{"compound": "VKOCl₄", "space_group": "C2, no. 5", "method": "r²SCAN+rVV10 shifted to the HSE06 gap", "refractive index along the b axis at 589 nm": 1.96, "refractive index at 589 nm normal to the ab plane": 2.24, "refractive index for 589 nm light polarised parallel to the a-axis": 2.37}